V-doped monoclinic HfO$_2$ (P21/c) with 12.5% of cation sites doped and charge-compensating cation vacancies on 3.12% of cation sites, relaxed lattice parameters and positions (zero stress), one Hf$_{27}$V$_4$O$_{64}$ SQS, no configurational averaging
functional: r2SCAN
mean static dielectric constant at fixed strain: 20.0
smallest principal component of the clamped static dielectric tensor: 16.5
intermediate principal static dielectric constant (strain-clamped): 20.7
maximum principal value of the clamped static dielectric tensor (constant strain): 22.7

HfO$_2$ with the monoclinic P21/c structure and dual cation substitution by Al (6.25%) and Ta (6.25%), relaxed lattice parameters and positions (zero stress), one Hf$_{28}$Al$_2$Ta$_2$O$_{64}$ SQS, no configurational averaging
functional: r²SCAN+rVV10
mean static dielectric constant at fixed strain: 17.9
smallest principal component of the clamped static dielectric tensor: 14.8
intermediate principal static dielectric constant (strain-clamped): 18.7
maximum principal value of the clamped static dielectric tensor (constant strain): 20.2

orthorhombic Pca2₁ HfO$_2$, fully relaxed cell
functional: r2SCAN
mean static dielectric constant at fixed strain: 21.6
static dielectric constant along the long a axis at fixed strain: 19.2
static dielectric tensor component ε$_{22}$ at constant strain: 23.7
ε$_c$ at fixed strain (static, polar axis): 22.0

a (111) superlattice of perovskite SrTiO3 and LaScO3, 1 and 1 cation planes in turn, stress-free, space group Pc, pseudocubic axes a ≤ b ≤ c, single domain at 0 K and fixed strain
functional: r²SCAN+rVV10 with PBEsol's Born charges and ε∞
remark: this method missed its lab check; the cell is polar, so this may be a frozen ferroelectric's response; omits the quantum motion that keeps real SrTiO3 non-polar
average static permittivity ⟨ε$_s$⟩: 41.1
out-of-plane ε$_s$: 42.9
static κ along the a axis: 41.5
static dielectric constant along b: 40.9
static dielectric constant along c: 40.9

polar Pca2₁ phase of ZrO$_2$ with 9.38 cat.% Ti, relaxed lattice parameters and positions (zero stress), one Zr$_{29}$Ti$_3$O$_{64}$ SQS, no configurational averaging
functional: r2SCAN
mean static dielectric constant at fixed strain: 29.4
static dielectric constant along the long a axis at fixed strain: 22.9
static dielectric tensor component ε$_{22}$ at constant strain: 31.9
ε$_c$ at fixed strain (static, polar axis): 33.5

polar o-ZrO$_2$ with 6.25% of the cations replaced by Lu and 1.56% of the O sites left vacant as compensation, (111) film, in-plane biaxial strain -2%, a single quasi-random Zr$_{30}$Lu$_2$O$_{63}$ configuration
functional: r²SCAN+rVV10
remark: not checked against measurements
mean static dielectric constant at fixed strain: 23.9
ε$_{zz}$^S (static, z along the film normal): 24.4
average ion-clamped dielectric constant ε$_∞$: 4.98
static dielectric constant along the long a axis at fixed strain: 20.0
static dielectric tensor component ε$_{22}$ at constant strain: 24.4
ε$_c$ at fixed strain (static, polar axis): 27.2

tetragonal P42/nmc ZrO$_2$ with Al substituting 6.25% of the cation sites and charge-compensating vacancies on 1.56% of the O sites, epitaxially strained to the (001) plane of the polar phase at -3% biaxial strain, in its own lowest-energy orientation, single Zr$_{30}$Al$_2$O$_{63}$ SQS
functional: LDA
remark: the same calculation in r2SCAN+rVV10 missed its lab check
mean static dielectric constant at fixed strain: 32.3
out-of-plane static dielectric constant at fixed strain, with the fourfold axis along the film normal: 20.1
smallest principal component of the clamped static dielectric tensor: 20.1
intermediate principal static dielectric constant (strain-clamped): 34.1
maximum principal value of the clamped static dielectric tensor (constant strain): 42.8

tetragonal (P42/nmc) HfO2 with Sr on 3.12% of the cation sites and compensating vacancies on 1.56% of the O sites, clamped to the polar phase's (001) plane at -3% biaxial strain, in its own lowest orientation, one quasi-random Hf31SrO63 cell
functional: r²SCAN+rVV10
remark: this method missed its lab check; the tetragonal cell is distorted, and is tetragonal only on average
mean static dielectric constant at fixed strain: 26.2
out-of-plane static dielectric constant at fixed strain, with the fourfold axis along the film normal: 26.5
smallest principal component of the clamped static dielectric tensor: 22.5
intermediate principal static dielectric constant (strain-clamped): 26.9
maximum principal value of the clamped static dielectric tensor (constant strain): 29.0